TiIrGe (Pnma), at the r2SCAN equilibrium geometry, lattice constants ordered b < a < c
functional: PBEsol + Boltzmann transport with a constant mean free path
remark: not checked against measurements
transverse orbital magnetoresistance Δρ/ρ (averaged over three axes, with field times mean free path at 100 T nm): 0.98 %
transverse orbital magnetoresistance Δρ/ρ (averaged over three axes, with field times mean free path at 1000 T nm): 35 %
longitudinal orbital magnetoresistance Δρ/ρ (averaged over three axes, with field times mean free path at 100 T nm): 0.68 %
longitudinal orbital magnetoresistance Δρ/ρ (averaged over three axes, with field times mean free path at 1000 T nm): 18 %